Calculated properties

crystal  system  method  remark  result
amorphous oxide with a metal composition of In:Ga:Zn = 1:1:4  O atom (bonded to 4 Zn; 3.90 Å from the defect) at interstitial H (charge -1; as H on metal; nearest metals Zn at 1.7 Å, Zn at 1.7 Å, In at 2.8 Å, Ga at 3.0 Å and Zn at 3.4 Å)  HSE06 on r2SCAN geometries  such values missed their lab check; a learned potential made the glass; usually not the lowest form at this charge; the sign means little, as η is near 1  NQCC C_Q for ¹⁷O 3.56 MHz
amorphous ternary oxide containing indium and gallium in a mole ratio of 1 to 1  O atom (bonded to 4 In; 3.54 Å from the defect) at an O vacancy holding one H (charge -1; as H on metal; the missing O was bonded to 4 In; nearest metals In at 2.1 Å, In at 2.3 Å, In at 2.3 Å, In at 2.6 Å and Ga at 3.1 Å)  HSE06 on r2SCAN geometries  such values missed their lab check; a learned potential made the glass; it may ionize in a larger cell; metals trap two of the electrons, and in HSE06 such forms are almost never as stable as charge +1  NQCC C_Q for ¹⁷O 2.17 MHz
am-In2O3  O atom (bonded to 4 In; 2.72 Å from the defect) at an O vacancy (charge +2; the missing O was bonded to 4 In; nearest metals In at 2.1 Å, In at 2.2 Å, In at 2.9 Å, In at 3.0 Å and In at 3.9 Å)  HSE06 on r2SCAN geometries  such values missed their lab check; a learned potential made the glass  NQCC C_Q for ¹⁷O 1.29 MHz
amorphous In-Ga-Zn oxide (In:Ga:Zn = 5:1:6)  O atom (bonded to 2 In and 2 Zn; 2.68 Å from the defect) at an O vacancy holding two H (charge 0; as two H on metals; the missing O was bonded to 2 In and 1 Ga; nearest metals Ga at 1.8 Å, In at 2.1 Å, Zn at 3.0 Å, In at 3.2 Å and Zn at 3.4 Å)  r²SCAN  such values missed their lab check; a learned potential made the glass; includes a lasting rearrangement of the glass  NQCC C_Q for ¹⁷O -2.41 MHz; EFG asymmetry parameter η 0.57